Simulation summary

Ba3Si6O12N2 (space group P-3) was studied in r2SCAN shifted to the HSE06 gap, where its refractive index at 589 nm (across c) equals 1.71 and its refractive index at 589 nm (along c) equals 1.72.

Sc2TiPd9 (space group P4/mmm) was studied in DFT (r2SCAN), where its shear modulus equals 72.3 GPa, its Young's modulus equals 190 GPa, its Poisson ratio equals 0.31, its density equals 9.87 g/cm³, its hydrostatic bulk modulus equals 170 GPa and its universal anisotropy index equals 0.77.

BaGa2GeO6 (space group C2/c) was studied in hybrid DFT (HSE06), where its calculated least direct gap equals 4.37 eV and its calculated band gap with spin-orbit coupling equals 4.32 eV.

Within DFT (r2SCAN), intermetallic RhPtCu3 (space group C2/m) is found to have a plasma frequency of 4.69 eV, a rms Fermi velocity of 4.19 ×10⁵ m/s, a resistivity times mean free path of 10.6 ×10⁻¹⁶ Ω m², a lowest plasma frequency of 3.59 eV, a highest plasma frequency of 5.84 eV and a resistivity times mean free path along best axis of 7.26 ×10⁻¹⁶ Ω m².

Within DFT (r2SCAN), Ca3Rh2Si4 (space group C2/m) is found to have a mean Bader charge (Ca) of 1.36 e, a mean Bader charge (Rh) of -1.35 e and a mean Bader charge (Si) of -0.34 e.

Within DFT (r2SCAN), intermetallic RhIr2Cu (space group C2/m) is found to have an interband ε2 (0.5 eV) of 134, an interband ε2 (0.75 eV) of 130, an interband ε2 (1 eV) of 104, an interband ε2 (1.25 eV) of 81, an interband ε2 (1.5 eV) of 53 and an interband ε2 (2 eV) of 31.

Within r2SCAN+rVV10, C15H14ClCuN3O6 (space group P-1) is found to have a field gradient Vzz (Cu) of -14.2 ×10²¹ V/m², a field gradient's asymmetry (Cu) of 0.24, a quadrupole coupling size (Cu) of 75.4 MHz, a highest NQR line (Cu) of 38.1 MHz, a field gradient Vzz (Cl) of 35.1 ×10²¹ V/m² and a field gradient's asymmetry (Cl) of 0.06.

Within DFT (r2SCAN), intermetallic Zr3MnIr2 (space group P4/mmm) is found to have a plasma frequency of 4.13 eV, a rms Fermi velocity of 4.50 ×10⁵ m/s, a resistivity times mean free path of 13.9 ×10⁻¹⁶ Ω m², a lowest plasma frequency of 1.37 eV, a highest plasma frequency of 4.97 eV and a resistivity times mean free path along best axis of 9.78 ×10⁻¹⁶ Ω m².